Computed values

Calculations on Gd2Ge2O7 (P41212) with r2SCAN (remark: without LO-TO splitting) yield a highest zone-center phonon frequency of 875 cm-1.
With r2SCAN, we obtain for Ca2Mg2As2O (No. 139) an electronic permittivity of 7.52, an ionic permittivity of 10.7, a refractive index of 2.74, a birefringence of 0.083, a reflectance below the gap of 0.217 and an electronic polarisability of 21.7 Å³ per formula unit.
With r2SCAN, we obtain for MgTiRhGa (No. 216) a volume of 15 Å³/atom.
Calculations on Cd2TeSe (P-4m2) with r²SCAN+rVV10 yield an energy above hull of 15 meV/atom, a cohesive energy of 2.57 eV/atom, a density of 5.71 g/cm³ and a formation energy with spin-orbit coupling of -0.602 eV/atom.